crystal  system  method  remark  desorption energy of the etch product [eV]
α-AlF3(01-12) at its sixfold site  reaction Al(OH)2* + F* → Al vacancy + AlF(OH)2(g) at a top Al atom (originally bonded to 6 F), 1.92 nm² cell  ωB97M-V//r2SCAN+rVV10  not checked against measurements  6.27